DFT results

compound & system & theory & remark & result \\
\hline
amorphous SiO$_{2}$ surface with an OH density of 4.1 nm⁻² & reaction C3H9OSi* + H* → C3H10OSi at a full inhibitor layer of (dimethylamino)trimethylsilane (bound by SiMe3(NMe2) + H* → SiC3H9* + C2H7N; 2.8 per nm²), slab cell with a surface area of 1.45 nm² & r²SCAN+rVV10 & one patch of a glass that a learned potential made; the slab has a lower form & length of the new O-Si bond in the product 1.64 Å \\
otherwise H-covered 4H-SiC(11-20) & reaction H2O(g) → OH* + H* (dissociative adsorption; OH goes to the Si atom and H to the C atom) at two bonded surface atoms (bare Si and bare C), 1.07 nm² cell & r²SCAN+rVV10 & - & length of the new O-Si bond in the product 1.66 Å; length of the new H-C bond in the product 1.10 Å \\
hydrogen-passivated silicon (111) surface outside the reaction site & reaction H2O(g) → OH* + H* (dissociative adsorption) at two neighbouring top atoms (bare Si and bare Si), lateral cell area of 1.15 nm² & r²SCAN+rVV10 & - & length of the new O-Si bond in the product 1.66 Å; length of the new H-Si bond in the product 1.49 Å \\